Computed values

dried non-crystalline SiO2 featuring exposed, strained Si sites and free OH groups at an areal density of 1.4 nm⁻², MoCl5 adsorbed on a full inhibitor layer of aniline (bound by aniline → C6H6N* + H*; 1.4 per nm²), less one molecule per cell,, 1.45 nm² cell, gas at 10 Pa | transition-state theory on r2SCAN+rVV10 (remark: not checked against measurements; one patch of a glass that a learned potential made; the slab has a lower form; with estimated vibrations) | log10(equilibrium coverage) of the molecularly adsorbed species at 400 °C, as a fraction of sites and with reactions neglected: -6.7